First-principles data

## Ho2TaPt9 [P4/mmm]
r²SCAN results
crystal density: 19.02 g cm⁻³
E_hull (compound itself excluded from the hull): -9 meV per atom
electronic DOS g(E_F): 0.28 per eV per atom

## rhombohedral LiTaTeO6 [R3]
r2SCAN+rVV10 results
formation energy per atom: -2.14 eV/atom

## rhombohedral magnesium zirconate (MgZrO3) [R-3]
HSE results
calculated smallest direct gap: 6.23 eV
calculated band gap in the presence of spin-orbit coupling: 6.21 eV

## monoclinic nickel tin silicide Ni4Sn3Si(10-2) slab [P21/m], no spin
r²SCAN results
work function: 4.59 eV

## perovskite calcium ruthenium trioxide(010) slab
r²SCAN results
H adsorption energy (r2SCAN): -0.924 eV
ΔE_CO* (r2SCAN): -2.03 eV
atomic hydrogen adsorption energy minus CO adsorption energy from the r²SCAN meta-GGA: 1.10 eV

## monoclinic hafnium tantalum carbide HfTa5C6 [C2/m], dilute Cr solute
r²SCAN results
enthalpy of solution of Cr substituting for Hf: 0.18 eV
ΔH_sol(Cr on Hf site) at saturation: 0.19 eV
change in supercell volume on replacing one hafnium atom with chromium: -4.7 Å3

## orthorhombic Ti-Zn-Ga compound Ti2ZnGa3(131) slab [Cmmm]
r²SCAN results
remark: on (131), O next to Ga and Ti, H to Ti
adsorption energy ΔE_ads of H2O dissociated into neighboring fragments, calculated with r2SCAN: -1.58 eV

## MnP-type NiSi [Pnma], (011) surface
r²SCAN results
r2SCAN-calculated energy of nondissociative adsorption of NH3: -0.92 eV

## orthorhombic In3AsS2 [Immm]
r2SCANh results
calculated band gap E_g: 0.00 eV

## monoclinic calcium tungsten molybdenum oxide Ca8WMo15O32 [C2]
r2SCAN+U results
magnetization M: 0.00 Bohr magnetons per atom

## cubic zirconium osmium nitride Zr4Os2N [Fd-3m]
r²SCAN results
formation energy per atom: -0.92 eV/atom

## lautite (CuAsS) [Pnma]
r2SCAN+rVV10 results
particle elongation (Gibbs–Wulff construction): 1.04
degree of flatness of the equilibrium particle shape: 1.076
percentage of total facet area from the dominant form in the equilibrium morphology: 19 %
average surface energy of the equilibrium crystal shape: 0.63 J m⁻²
energy of formation of a 5 nm nanocrystal: -0.142 eV/atom
degree of sphericity of the equilibrium crystal habit: 0.96